DFT results

r2SCAN+rVV10 gives glassy Bi₂₅.₃Pb₁₈.₃O₅₆.₃ (remark: a learned potential made the glass) an average Z*(Bi) of 3.65 e, an average Z*(O) of -2.55 e and an average Z*(Pb) of 2.81 e. r2SCAN with HSE06's shift gives glassy Al₂₇.₇Mg₁₀.₃Na₆.₇O₅₅.₃ (remark: a learned potential made the glass) a calculated Tauc band gap of 5.096 eV and a real part of the refractive index at 633 nm of 1.616.